Calculated properties

crystal; space group; case; theory; remark; surface energy [J/m²]; measured
In12Sn3Zr5; I4/m, tetragonal; (001) facet; DFT-LDA; -; 1.14; -
HfTe2; Fd-3m, cubic; (110) facet; r2SCAN+rVV10; -; 0.70; -
HfN5Ti4; I4/mmm, tetragonal; (001) facet; r²SCAN; -; 1.42; -
BeCd2Te4Zn; Pc, monoclinic; (110) facet; GGA-PBEsol; -; 0.30; -
Au2Ti; I4/mmm, tetragonal; (211) facet; r²SCAN; -; 1.62; -
SiO2; P212121; (012) surface; r²SCAN; -; 2.24; SiO2 (amorphous): mean surface energy = 0.26 J/m² (296 K, total surface energy (enthalpy), heat of solution)
BBe2HN3Nd; P-62c, hexagonal; (10-13) facet; r²SCAN; -; 1.13; -
CsRu2Sc3Sn; P4/nmm, tetragonal; (001) facet; r²SCAN; -; 0.05; -
Bi3O14Ta3Zn2; R-3m, rhombohedral; (10-11) facet; r²SCAN; -; 0.84; -
Cd15PdTe15; Pc; (010) surface; r²SCAN; -; 0.25; -
B2BeSi; I4_1/amd, tetragonal; (103) facet; r²SCAN; -; 1.77; -
O12Pb2PtSn3; Cmmm, orthorhombic; (021) facet; r2SCAN+rVV10; -; 1.63; -
tolovkite (IrSbS); P213; (100) surface; r2SCAN+rVV10; -; 1.52; -
LiMgNaSe4Sn; I-4, tetragonal; (100) facet; r2SCAN+rVV10; -; 0.52; -
O6Si2Ti; P4_32_12, tetragonal; (001) facet; r²SCAN; -; 1.48; -
HfMo7N12; Cm, monoclinic; (130) facet; GGA-PBEsol; -; 2.08; -
O3Sr2Zn; Immm, orthorhombic; (100) facet; r²SCAN; -; 0.75; -
Pt2Cu; C2/m; (100) surface; r2SCAN+rVV10; -; 2.05; -
In16S15Se8Sn; Cm, monoclinic; (110) facet; r²SCAN; -; 0.31; -
GaIn3Nb4Pt4; I-42m, tetragonal; (101) facet; r2SCAN+rVV10; -; 2.20; -
CuGaAl; R-3m; (01-12) surface; r²SCAN; -; 1.21; -
Pd4Sb; R-3m, rhombohedral; (20-25) facet; r²SCAN; -; 1.15; -
BaHf2O7SSr3; Cmmm, orthorhombic; (001) facet; r²SCAN; -; 0.55; -
Bi4Br6Ca12I3K3Se3; Pm-3n, cubic; (100) facet; r²SCAN; -; 0.30; -
Al3La5O18Ti3; P-1, triclinic; (10-1) facet; r²SCAN; may be polar; 1.50; -
Ti2MnFe; Fm-3m; (111) surface; r²SCAN; -; 2.02; -
BeHgTe4Zn2; I-42m, tetragonal; (102) facet; r2SCAN+rVV10; -; 0.41; -
Ni2Pd2Pt5; I4/mmm, tetragonal; (105) facet; r²SCAN; -; 1.88; -
Al2CuLiO8Zn4; Pm, monoclinic; (210) facet; r²SCAN; -; 1.01; -
half-Heusler LiMgSb; F-43m, cubic; (110) facet; r2SCAN+rVV10; -; 0.66; -
Al7Cu24Sn; Fm-3m, cubic; (100) facet; r²SCAN; -; 1.68; -
AgCuI2; I-42d; (111) surface; r2SCAN+rVV10; -; 0.22; -